formula & system & theory & remark & transition level above valence band of amorphous In2O3 (+2/+1) [eV] & transition level below conduction band of amorphous In2O3 (+2/+1) [eV] & transition level above valence band of amorphous HfO2 (+2/+1) [eV] & transition level below conduction band of amorphous HfO2 (+2/+1) [eV] & transition level above valence band of amorphous In2O3 (+1/0) [eV] & transition level below conduction band of amorphous In2O3 (+1/0) [eV] \\
\hline
interstitial O near the interface of amorphous HfO2 on amorphous In2O3 & 1.0 Å into the amorphous In2O3 from interface 1, bonded to 1 Hf + 2 In at charge +2, bonded to 2 Hf + 2 In at charge -2 & HSE06 & one site in one model; a metastable level; the glass itself may hold the carrier; the defect moves or rebonds away from this site; not converged with the cell's size; this method missed its lab check & 1.76 & 0.27 & 2.04 & 3.51 & 0.70 & 1.34 \\